Calculated properties

With r2SCAN+rVV10, we obtain for C₂₁H₁₅ClO [No. 9] a mean Bader basin volume (C) of 10.7 Å³, a mean Bader basin volume (H) of 6.2 Å³, a mean Bader basin volume (O) of 19.1 Å³ and a mean Bader basin volume (Cl) of 33.6 Å³.
Calculations on Sc₂GeSe [No. 59] with r²SCAN yield a mean Bader basin volume (Sc) of 11.5 Å³, a mean Bader basin volume (Ge) of 30.8 Å³ and a mean Bader basin volume (Se) of 29.7 Å³.
Calculations on V₄MoSn [No. 123] with r²SCAN yield a mean Bader basin volume (V) of 12.7 Å³, a mean Bader basin volume (Mo) of 18.6 Å³ and a mean Bader basin volume (Sn) of 21.9 Å³.
With r2SCAN+U, we obtain for NaBaPuCl₆ [No. 163] a mean Bader basin volume (Na) of 9.2 Å³, a mean Bader basin volume (Ba) of 28.8 Å³, a mean Bader basin volume (Pu) of 20.5 Å³ and a mean Bader basin volume (Cl) of 37.3 Å³.
Calculations on ScZr₂As₃ [No. 12] with r²SCAN yield a mean Bader basin volume (Sc) of 11.1 Å³, a mean Bader basin volume (Zr) of 14.8 Å³ and a mean Bader basin volume (As) of 28.4 Å³.
Calculations on Y₂Au₄ZnAl₃ [No. 115] with r²SCAN yield a mean Bader basin volume (Y) of 16.6 Å³, a mean Bader basin volume (Au) of 30.4 Å³, a mean Bader basin volume (Zn) of 14.6 Å³ and a mean Bader basin volume (Al) of 8.4 Å³.
Calculations on TlCdMnBr₅ [No. 15] with r2SCAN+U+rVV10 yield a mean Bader basin volume (Tl) of 32.7 Å³, a mean Bader basin volume (Cd) of 17.3 Å³, a mean Bader basin volume (Mn) of 15.2 Å³ and a mean Bader basin volume (Br) of 38.0 Å³.
Calculations on TiNb4Al [P21/m] with r²SCAN yield a mean Bader basin volume (Ti) of 11.8 Å³, a mean Bader basin volume (Nb) of 19.2 Å³ and a mean Bader basin volume (Al) of 16.3 Å³.
With r2SCAN+rVV10, we obtain for Li₂SbBr₆ [No. 58] a mean Bader basin volume (Li) of 3.9 Å³, a mean Bader basin volume (Sb) of 17.8 Å³ and a mean Bader basin volume (Br) of 36.2 Å³.
With r²SCAN, we obtain for NiCu₄Au₃ [No. 139] a mean Bader basin volume (Ni) of 11.8 Å³, a mean Bader basin volume (Cu) of 11.1 Å³ and a mean Bader basin volume (Au) of 17.7 Å³.
With r²SCAN, we obtain for Mn₄Co₁₁Ge₅ [No. 166] a mean Bader basin volume (Mn) of 10.0 Å³, a mean Bader basin volume (Co) of 11.3 Å³ and a mean Bader basin volume (Ge) of 13.3 Å³.
Calculations on Fr₂ZrTe₃O₁₂ [No. 166] with r²SCAN yield a mean Bader basin volume (Fr) of 37.6 Å³, a mean Bader basin volume (Zr) of 10.0 Å³, a mean Bader basin volume (Te) of 8.4 Å³ and a mean Bader basin volume (O) of 14.2 Å³.